r²SCAN run on tantalum monosulfide (TaS) (space group P-6m2) finished: crystal density = 11.50 g/cc, mean nearest-neighbour distance = 2.514 Å, lattice constant a = 3.269 Å, c-axis length = 3.322 Å, mean Ta-site bond distance (CN = 6) = 2.514 Å; vs experiment: TaS (phase not stated): density = 9.2 g/cm³